Calculated properties

According to HSE06 ΔSCF on r²SCAN geometries, the Al-H pair (Al_Ti–H_i) in anatase (TiO2) (charge 0, atom: O with 2 Ti at 1.90 to 1.91 Å and 1 Al at 1.91 Å, 1.9 Å from the defect) (remark: such values missed their lab check) has an O 1s binding energy shift with respect to the pristine bulk of -0.10 eV.